With rev-vdW-DF2, we obtain for the reaction Ti(CH3)2Cp2* → Ti(CH2)(CH3)Cp2* + H* on Si-terminated C49-TiSi2(021) (axes a < c < b) a carbon-hydrogen distance in the activated complex (bond being broken) of 1.62 Å, a rigid-slab imaginary frequency at the first-order saddle point, given as a positive number of 1293 cm-1, a transition-state net Bader charge of the adsorbate of -0.55 e and a ΔE$_{ZPE}$‡ for the forward reaction of -0.20 eV.
With rev-vdW-DF2, we obtain for H atom transfer from adsorbed CH$_{3}$CH(CH$_{3}$)O to the Al-terminated Al$_{3}$Ti(110) surface, leaving CH$_{3}$C(CH$_{3}$)O* a carbon-hydrogen distance in the activated complex (bond being broken) of 1.85 Å, a rigid-slab imaginary frequency at the first-order saddle point, given as a positive number of 507 cm-1, a transition-state net Bader charge of the adsorbate of -1.05 e and a ΔE$_{ZPE}$‡ for the forward reaction of -0.23 eV.
With rev-vdW-DF2, we obtain for the reaction Ru(dmbd)(CO)3* → Ru(CH3C(CH)C(CH2)CH3)(CO)3* + H* on Ru(0001) precovered with 0.6 dmbd per nm² (1.59 nm² cell, dmbd: 2,3-dimethylbutadiene) (remark: DFT didn't follow the whole path) a carbon-hydrogen distance in the activated complex (bond being broken) of 1.56 Å, a rigid-slab imaginary frequency at the first-order saddle point, given as a positive number of 839 cm-1 and a transition-state net Bader charge of the adsorbate of -1.44 e.
With rev-vdW-DF2, we obtain for cyclo[CCCH$_{2}$CH$_{2}$CCHCH$_{2}$CH]* + O* → cyclo[CCCH$_{2}$CH$_{2}$CCCH$_{2}$CH]* + OH* on Ir(111) a carbon-hydrogen distance in the activated complex (bond being broken) of 1.40 Å, a H-O bond length in the transition state (forming bond) of 1.33 Å, a rigid-slab imaginary frequency at the first-order saddle point, given as a positive number of 1671 cm-1, a transition-state net Bader charge of the adsorbate of -1.09 e and a ΔE$_{ZPE}$‡ for the forward reaction of -0.17 eV.
With rev-vdW-DF2, we obtain for the reaction CH3CC* → CH2CC* + H* on Al-terminated Al3Ta(110) a carbon-hydrogen distance in the activated complex (bond being broken) of 1.68 Å, a rigid-slab imaginary frequency at the first-order saddle point, given as a positive number of 1104 cm-1, a transition-state net Bader charge of the adsorbate of -3.01 e and a ΔE$_{ZPE}$‡ for the forward reaction of -0.19 eV.
Calculations on the loss of one H atom from adsorbed CH$_{2}$CHCH to the Ni/Si-terminated NiSi(111) surface, leaving CHCHCH* and H* with rev-vdW-DF2 yield a carbon-hydrogen distance in the activated complex (bond being broken) of 1.58 Å, a rigid-slab imaginary frequency at the first-order saddle point, given as a positive number of 769 cm-1, a transition-state net Bader charge of the adsorbate of -1.75 e and a ΔE$_{ZPE}$‡ for the forward reaction of -0.18 eV.
Calculations on hydrogen loss from adsorbed CH$_{2}$CH (CH$_{2}$CH* → C$_{2}$H$_{2}$* + H*) on the Mo/Si-terminated (110) slab of tetragonal MoSi$_{2}$ with rev-vdW-DF2 yield a carbon-hydrogen distance in the activated complex (bond being broken) of 1.57 Å, a rigid-slab imaginary frequency at the first-order saddle point, given as a positive number of 724 cm-1, a transition-state net Bader charge of the adsorbate of -1.66 e and a ΔE$_{ZPE}$‡ for the forward reaction of -0.13 eV.
With rev-vdW-DF2, we obtain for cyclo[C(CHC)CHCHCHCH](ads) → cyclo[C(CHC)CCHCHCH](ads) + H(ads) over Al-terminated RuAl (100) (remark: the program warned about an electronic state) a carbon-hydrogen distance in the activated complex (bond being broken) of 1.25 Å, a rigid-slab imaginary frequency at the first-order saddle point, given as a positive number of 99 cm-1, a transition-state net Bader charge of the adsorbate of -2.41 e and a ΔE$_{ZPE}$‡ for the forward reaction of -0.12 eV.
Calculations on the reaction cyclo[CH2CH2CHCHCH2CHCHCH]* → cyclo[CH2CHCHCH2CHCHCHCH]* + H* on Cu(111) with rev-vdW-DF2 yield a carbon-hydrogen distance in the activated complex (bond being broken) of 1.59 Å, a rigid-slab imaginary frequency at the first-order saddle point, given as a positive number of 932 cm-1, a transition-state net Bader charge of the adsorbate of -0.33 e and a ΔE$_{ZPE}$‡ for the forward reaction of -0.19 eV.
With rev-vdW-DF2, we obtain for the reaction cyclo[CH2CH2CH2CH2CH]* → cyclo[CH2CH2CH2CHCH]* + H* on Al-terminated γ-TiAl(110) a carbon-hydrogen distance in the activated complex (bond being broken) of 1.50 Å, a rigid-slab imaginary frequency at the first-order saddle point, given as a positive number of 1016 cm-1, a transition-state net Bader charge of the adsorbate of -0.89 e and a ΔE$_{ZPE}$‡ for the forward reaction of -0.17 eV.
Calculations on the reaction RhCp(CO)2* → Rh(cyclo[CCHCHCHCH])(CO)2* + H* on Rh(111) precovered with 5.1 H per nm² (supercell area of 1.57 nm²) with rev-vdW-DF2 yield a carbon-hydrogen distance in the activated complex (bond being broken) of 1.59 Å, a rigid-slab imaginary frequency at the first-order saddle point, given as a positive number of 775 cm-1, a transition-state net Bader charge of the adsorbate of -0.46 e and a ΔE$_{ZPE}$‡ for the forward reaction of -0.24 eV.
With rev-vdW-DF2, we obtain for the reaction Ni(acac)2* → Ni(CH3C(O)CC(CH3)O)(acac)* + H* on Al/Ni-terminated NiAl(110) (acac: acetylacetonate) (remark: a much lower path may exist) a carbon-hydrogen distance in the activated complex (bond being broken) of 1.57 Å, a rigid-slab imaginary frequency at the first-order saddle point, given as a positive number of 859 cm-1, a transition-state net Bader charge of the adsorbate of -1.44 e and a ΔE$_{ZPE}$‡ for the forward reaction of -0.13 eV.
With rev-vdW-DF2, we obtain for hydrogen transfer from adsorbed C$_{2}$H$_{4}$ to the N-terminated ε-TaN(10$\bar{1}$1) surface to form adsorbed CH$_{2}$CH a carbon-hydrogen distance in the activated complex (bond being broken) of 1.40 Å, a rigid-slab imaginary frequency at the first-order saddle point, given as a positive number of 602 cm-1, a transition-state net Bader charge of the adsorbate of -0.92 e and a ΔE$_{ZPE}$‡ for the forward reaction of -0.11 eV.
Calculations on the reaction cyclo[C(CCH)CHCHCHCHCH]* → cyclo[C(CCH)CCHCHCHCH]* + H* on Mo(110) precovered with 10.7 O per nm² (supercell area of 1.12 nm²) with rev-vdW-DF2 (remark: the layer has a lower arrangement that the search missed; the layer rearranges into a higher form than its reference, and a lower one may exist) yield a carbon-hydrogen distance in the activated complex (bond being broken) of 1.73 Å, a rigid-slab imaginary frequency at the first-order saddle point, given as a positive number of 745 cm-1, a transition-state net Bader charge of the adsorbate of -1.26 e and a ΔE$_{ZPE}$‡ for the forward reaction of -0.16 eV.
With rev-vdW-DF2, we obtain for CH$_{3}$CCH$_{3}$* → CH$_{3}$CCH$_{2}$* + H* on W(110) a carbon-hydrogen distance in the activated complex (bond being broken) of 1.36 Å, a rigid-slab imaginary frequency at the first-order saddle point, given as a positive number of 590 cm-1, a transition-state net Bader charge of the adsorbate of -0.90 e and a ΔE$_{ZPE}$‡ for the forward reaction of -0.08 eV.
Calculations on the conversion of adsorbed CH$_{3}$C(O)CHC(CH$_{2}$)O and adsorbed oxygen into adsorbed CH$_{2}$C(O)CHC(CH$_{2}$)O and adsorbed OH on Co(0001) with rev-vdW-DF2 (remark: the barrier may be too low, as DFT didn't follow the whole path) yield a carbon-hydrogen distance in the activated complex (bond being broken) of 1.61 Å, a H-O bond length in the transition state (forming bond) of 1.09 Å, a rigid-slab imaginary frequency at the first-order saddle point, given as a positive number of 241 cm-1, a transition-state net Bader charge of the adsorbate of -1.96 e and a ΔE$_{ZPE}$‡ for the forward reaction of -0.10 eV.
Calculations on the elementary step cyclo[CH$_{2}$CHCHCHCHCHCHCH]* → cyclo[CCH$_{2}$CHCHCHCHCHCH]* + H* over Si-terminated PtSi(011) (lattice parameters b < a < c) with rev-vdW-DF2 yield a carbon-hydrogen distance in the activated complex (bond being broken) of 1.50 Å, a rigid-slab imaginary frequency at the first-order saddle point, given as a positive number of 805 cm-1, a transition-state net Bader charge of the adsorbate of -1.04 e and a ΔE$_{ZPE}$‡ for the forward reaction of -0.18 eV.
Calculations on the reaction cyclo[CH2CH2CH2CHCH]* → cyclo[CH2CH2CHCHCH]* + H* on Si-terminated TiSi(210) (axes b < c < a) with rev-vdW-DF2 yield a carbon-hydrogen distance in the activated complex (bond being broken) of 1.70 Å, a rigid-slab imaginary frequency at the first-order saddle point, given as a positive number of 744 cm-1, a transition-state net Bader charge of the adsorbate of -0.87 e and a ΔE$_{ZPE}$‡ for the forward reaction of -0.18 eV.
Calculations on the reaction CH3CHCH2* → CH3CCH2* + H* on Mo/N-terminated β-Mo2N(001) with rev-vdW-DF2 yield a carbon-hydrogen distance in the activated complex (bond being broken) of 1.65 Å, a rigid-slab imaginary frequency at the first-order saddle point, given as a positive number of 780 cm-1, a transition-state net Bader charge of the adsorbate of -0.90 e and a ΔE$_{ZPE}$‡ for the forward reaction of -0.12 eV.
With rev-vdW-DF2, we obtain for the reaction CH3NCHCH* → CH3NCHC* + H* on Co/Si-terminated CoSi(100) (remark: the barrier may be too low, as DFT didn't follow the whole path) a carbon-hydrogen distance in the activated complex (bond being broken) of 1.77 Å, a rigid-slab imaginary frequency at the first-order saddle point, given as a positive number of 590 cm-1, a transition-state net Bader charge of the adsorbate of -1.16 e and a ΔE$_{ZPE}$‡ for the forward reaction of -0.15 eV.
With rev-vdW-DF2, we obtain for the loss of one H atom from adsorbed CH$_{2}$C to the Al/Rh-terminated RhAl(110) surface, leaving CHC* and H* a carbon-hydrogen distance in the activated complex (bond being broken) of 1.51 Å, a rigid-slab imaginary frequency at the first-order saddle point, given as a positive number of 815 cm-1, a transition-state net Bader charge of the adsorbate of -1.02 e and a ΔE$_{ZPE}$‡ for the forward reaction of -0.16 eV.
Calculations on the reaction cyclo[CH2CH2CH2CH2CH2]* → cyclo[CH2CH2CH2CH2CH]* + H* on Al-terminated θ-CuAl2(001) with rev-vdW-DF2 yield a carbon-hydrogen distance in the activated complex (bond being broken) of 1.51 Å, a rigid-slab imaginary frequency at the first-order saddle point, given as a positive number of 1264 cm-1, a transition-state net Bader charge of the adsorbate of -0.92 e and a ΔE$_{ZPE}$‡ for the forward reaction of -0.16 eV.
With rev-vdW-DF2, we obtain for the reaction chd* → cyclo[CH2CHCHCHCHCH]* + H* on N/Ti-terminated TiN(100) (chd: 1,3-cyclohexadiene) a carbon-hydrogen distance in the activated complex (bond being broken) of 1.48 Å, a rigid-slab imaginary frequency at the first-order saddle point, given as a positive number of 1103 cm-1, a transition-state net Bader charge of the adsorbate of -0.21 e and a ΔE$_{ZPE}$‡ for the forward reaction of -0.15 eV.
Calculations on the surface reaction cyclo[C(CH$_{3}$)CH$_{2}$CH$_{2}$CH$_{2}$CH](ads) → cyclo[C(CH$_{3}$)CH$_{2}$CH$_{2}$CHCH](ads) + H(ads) on Al$_{3}$Sc(111) with mixed Al/Sc termination with rev-vdW-DF2 yield a carbon-hydrogen distance in the activated complex (bond being broken) of 1.55 Å, a rigid-slab imaginary frequency at the first-order saddle point, given as a positive number of 752 cm-1, a transition-state net Bader charge of the adsorbate of -1.06 e and a ΔE$_{ZPE}$‡ for the forward reaction of -0.18 eV.